Calculated properties

With LAK, we obtain for Mg2STe in Cm a calculated bandgap of 2.30 eV.